{"compound": "UCs3Cl6", "space_group": "P21/c", "method": "r2SCAN+U", "electron mass (at 3° from c) [m_e]": 0.63, "electron mass (at 3° from the normal to the bc plane) [m_e]": 0.67, "electron mass (along b) [m_e]": 0.68}